Simulation summary

| Crystal | Symmetry | System | Method | Result |
|---|---|---|---|---|
| AgNi2VS4 | P-42m | -1.2% uniaxial strain along [110] | r2SCAN+rVV10 | net magnetization 0.25 μB/atom |
| trigonal GaAl2N3 | P3m1 | -2% biaxial strain in the (0001) plane | DFT-r2SCAN | strain component in the direction normal to (0001) 0.766 % |